{"formula": "MgCd5Se6", "sg": "No. 156", "case": "neutral Cd vacancy (site 1 of 5), 48-atom cell", "xc": "PBE", "remark": "doubtful: the moment doesn't fit the electron count, so bands are partly filled on this k-mesh", "computed maximum bandgap in the neighbourhood of the Fermi energy [eV]": 0.732, "computed E_gap (HOMO-LUMO) [eV]": 0.000}
{"formula": "ordered W0.5Mo0.5SeTe", "sg": "No. 156", "case": "S substituting for Se (site 1 of 4), 1 in 12", "xc": "LDA", "computed maximum bandgap in the neighbourhood of the Fermi energy [eV]": 0.519, "computed E_gap (HOMO-LUMO) [eV]": 0.519}